First-principles data

At the GW (G0W0@r2SCAN) level, Li2SrSe2 (space group P-3m1, no. 164) shows a theoretical band gap E_g of 4.63 eV.
At the rev-vdW-DF2 level, Mo2WAl (space group Fm-3m, no. 225) shows an average volume per atom of 15.5 Å³/atom.
According to MACE-MPA-0 (machine-learned potential), KRbSr2Bi2 (space group P4mm, no. 99) has an average volume per atom of 45.8 Å³/atom.
According to HSE06, CaPtSi2 (space group P63/mmc, no. 194) (on the lattice of CaNiSi2) has a N(E) within ~0.2 eV of E_F of 0.318 states/eV per atom.
According to r2SCAN, VGe2 (space group P6222) has a ρ of 7.534 g/cm³, a mean nearest-neighbor separation of 2.584 angstrom, a cell parameter a of 4.778 angstrom, a lattice parameter c of 6.562 angstrom and a ⟨d⟩ from the V site to its 10 NNs of 2.690 angstrom. Experiment gives it a = 4.806, c = 6.634 Å (C40 (CrSi2 type), metastable, synthesized at high pressure, X-ray powder diffraction).
At the HSE06+BSE level, ordered Ga0.25Al0.75N (space group P3m1, no. 156) (at 20 GPa) shows an index of refraction at 589 nm (excitons included) of 2.200.
According to r2SCAN, V2Pd8NiRu (space group C2/m, no. 12) (+2.4% uniaxial strain along [010]) has a cell parameter a of 8.924 angstrom, a lattice parameter b of 8.382 angstrom, a lattice parameter c of 4.622 angstrom, a ρ of 10.91 g/cm³, a mean nearest-neighbor separation of 2.654 angstrom and a shortest Pd nearest-neighbour distance of 2.639 angstrom.
At the HSE06 level, Rb2AuF5 (space group P4/mmm) shows an average volume per atom of 21.6 Å³/atom.
According to HSE06, Sc3Co2Ni (space group P4/mmm) has an average volume per atom of 16.3 Å³/atom.
According to PBEsol, CuAl2-type In2Cu (space group I4/mcm, no. 140) (+3% shear strain between [001] and [100]) has a lowest zone-center optical phonon frequency (negative if imaginary) of 73.17 cm⁻¹.
At the PET-OMAD-S (machine-learned potential) level, PdTe5 (space group P2/m, no. 10) (+5.4% shear strain between [100] and [010]) shows an E_strain of 10.05 meV atom⁻¹ and a σ_shear of 2.146 GPa.
According to r2SCAN, Hf2Mo (space group I4/mmm, no. 139) has an average volume per atom of 19.8 Å³/atom.